Calculated properties

Compound	Space group	System	observed	Theory	Result
rock-salt PbSe	Fm-3m	-	band gap = 0.28 eV (cubic)	GW (G0W0 from PBEsol)	calculated electronic band gap 0.72 eV
Al4SiO8	C2/m	(001) surface, 7.4 Å film	bulk Al4SiO8 (mullite, Pbam): band gap = 7.7 eV (single crystal, 2:1-mullite)	PBEsol	calculated electronic band gap 2.45 eV
MoSeTe3W	P3m1	Sb_Te center (site 2 of 3), 1 out of 12	-	rev-vdW-DF2	energy of substitution 1.03 eV
Co-Ni-Cu compound CoNi2Cu2	I4/mmm	-	-	MACE-MPA-0 (machine-learned potential)	G_Hill 86.96 GPa; E_VRH 225.7 GPa; stiffness matrix element C11 322.8 GPa; stiffness matrix element C12 84.58 GPa; stiffness matrix element C13 146.2 GPa; stiffness matrix element C33 274.6 GPa
Sc3AlN4	R-3m	-	-	PBE	a 3.125 angstrom; lattice parameter c 30.45 angstrom; crystal density 4.213 g cm⁻³; average nearest-neighbour interatomic distance 2.194 angstrom; minimum atomic pair distance r_min 2.132 angstrom
CdO7Si2Sn	C2	In_Si center, 1 out of 6	-	PET-OMat-S (machine-learned potential)	energy of substitution 6.37 eV
ThHf2O6 (thorium hafnium oxide)	P-31m	Hf_i^× center, supercell of 27 atoms	-	PBEsol	total spin moment m_s of the cell 1.99 Bohr magnetons; largest local magnetic moment (spin contribution) 0.300 Bohr magnetons
Co-Fe compound CoFe	P21/m	(010) facet, film thickness 5.9 Å	bulk CoFe (phase not stated): band gap = 0 eV (metallic, no gap)	PBEsol	calculated electronic band gap 0.00 eV
ScHgGaO4 (scandium mercury gallium oxide)	R3m	(11-20) facet, film thickness 8.3 Å	-	HSE06	ionisation energy 7.04 eV
ordered Sn0.5Si0.5O2	C2	-	-	PBE	V/N 19.3 Å3/atom
Mn-Fe-Co compound MnFeCo2	P4mm	-	-	MEAM (force field)	G_Hill 62.67 GPa; E_VRH 168.5 GPa; stiffness matrix element C11 280.9 GPa; stiffness matrix element C12 103.9 GPa; stiffness matrix element C13 157.9 GPa; stiffness matrix element C33 223.2 GPa
CdMnCl4 (cadmium manganese chloride)	C2/m	2D sheet, 2 layers thick	-	HSE06	calculated electronic band gap 4.48 eV
Cl3CsIRb3	Pm-3m	Te_I center, 1 out of 4	-	PBE	energy of substitution 2.72 eV
Ge3Mg4N8Si	P1	-	-	PET-OMat-S (machine-learned potential)	G_Hill 90.16 GPa; E_VRH 225.3 GPa; highest Γ-point phonon frequency of the simulation cell 819.9 1/cm; mixing enthalpy with respect to Pna21 MgGeN2 and Pna21 MgSiN2 3.883 meV atom⁻¹; Voigt-Reuss-Hill Poisson ratio ν_VRH 0.249; aggregate compressional wave velocity V_P 8.199 km s⁻¹
AgBrCl3Li3(100) surface	I4mm	film thickness 10.3 Å	-	HSE03	ionisation energy 6.74 eV
ordered Hf0.5Ti0.5O2	I-4m2	v_Ti^× center, relative to the pure elements, supercell of 30 atoms	-	PET-OMat-S (machine-learned potential)	formation energy E_f 15.47 eV